HSE06 gives PaLaBa2As4 [P2/m, #10] a calculated band gap of 0.47 eV.
r2SCAN+rVV10 gives NaCsPo [P4/nmm, #129] a calculated E_g^dir (with SOC) of 1.35 eV.
r2SCAN predicts that FeCoPt [P63/mmc] has a cell volume per atom of 12.9 Å³ per atom.
r2SCAN+rVV10 gives TlCs4SbCl12 [I41/amd, #141] a principal component of the electric field gradient at the cesium site of -3.22 ×10²¹ V/m², an electric field gradient asymmetry η at the cesium nucleus of 0.16, a magnitude of the Cs quadrupole coupling constant of 0.267 MHz, a position of the highest-frequency peak in the cesium NQR spectrum of 0.057 MHz, a principal component of the electric field gradient at the thallium site of -1.49 ×10²¹ V/m² and an electric field gradient asymmetry η at the thallium nucleus of 0.00.
r2SCAN+rVV10 predicts that PtY8S3 [P63mc, #186] has a saturation magnetisation μ_0M_s of 0.007 T and a P(E_F) of -31 %.
r2SCAN gives BaC6 [P63/mmc, #194] a D(E_F) of 0.21 per eV per atom.
r2SCAN+rVV10 gives UY2Li2Se6 [C2/m, #12] a net magnetization of 0.00 μ_B/atom.
r2SCAN predicts that HfBa2F8 [Pnma, #62] has an effective hole mass along the crystallographic c axis of 33 mₑ and a m_h* along b of 34 mₑ.